1. monoclinic HfO$_{2}$, Tc substituting for Hf, total spin moment of 1 μB in the -2 charge state and 0 μB in the -3 charge state: r²SCAN (remark: one charge is never the lowest (negative U); a lower electronic state was found; such energies were too low in their lab check) vertical defect-to-conduction-band transition energy, initial charge -3 1.48 eV